Within r²SCAN, a free-standing (101̄0) slab, 0.79 nm thick, of niobium silicide NbSi₂ (P6₂22) (atomic layers: 11, termination: Si on both faces, as-cut spacing to next Si layer: 0.66 Å, temperature: 300 K, transport direction: [12̄10], projection: atomic spheres) is found to have a share of the ballistic conductance (layer 1 from the top, Si) of 9.2 %, a share of the ballistic conductance (layer 2 from the top, Si) of 2.5 %, a share of the ballistic conductance (layer 3 from the top, Nb) of 23.1 %, a share of the ballistic conductance (layer 4 from the top, Si) of 2.4 %, a share of the ballistic conductance (layer 5 from the top, Si) of 1.9 % and a share of the ballistic conductance (layer 6 from the top, Nb) of 15.9 %. Within r²SCAN, a free-standing (112) slab, 0.66 nm thick, of niobium phosphide NbP (I4₁md) (6 atomic layers thick, different top and bottom surfaces, ordered adsorption of N (3.4 atoms/nm²) on the Nb-terminated top only, conduction along [11̄0] at 300 K, resolved by projecting onto atom-centered spheres) (remark: magnetic here, unlike the bulk, perhaps spuriously; functionals differ widely on its moments) is found to have a share of the ballistic conductance (layer 6 from the top, P) of 3.7 %. A free-standing (111) slab, 1.53 nm thick, of Al₂Sc intermetallic (Fd3̄m) (13-atomic-layer slab, Al-terminated on both sides, unrelaxed spacing of 1.64 Å to the subsurface Sc layer, T = 300 K, transport along [101̄], projected onto atomic spheres) was studied in r²SCAN, where its share of the ballistic conductance (layer 1 from the top, Al) equals 4.8 %, its share of the ballistic conductance (layer 2 from the top, Sc) equals 13.2 %, its share of the ballistic conductance (layer 3 from the top, Al) equals 1.0 %, its share of the ballistic conductance (layer 4 from the top, Sc) equals 15.1 %, its share of the ballistic conductance (layer 5 from the top, Al) equals 3.5 % and its share of the ballistic conductance (layer 6 from the top, Sc) equals 11.9 %. A free-standing (001) slab, 1.11 nm thick, of nickel silicide NiSi (Pnma) (16-atomic-layer slab, Si-terminated on both sides, unrelaxed spacing of 0.59 Å to the subsurface Ni layer, ordered F adlayer (5.9 atoms/nm²) on the top surface, T = 300 K, transport along [010], projected onto atomic spheres) was studied in r²SCAN, where its share of the ballistic conductance (on the adsorbed F) equals 0.8 %, its share of the ballistic conductance (layer 1 from the top, Si) equals 2.4 %, its share of the ballistic conductance (layer 2 from the top, Ni) equals 11.5 %, its share of the ballistic conductance (layer 3 from the top, Ni) equals 8.0 %, its share of the ballistic conductance (layer 4 from the top, Si) equals 2.2 % and its share of the ballistic conductance (layer 5 from the top, Si) equals 2.3 %.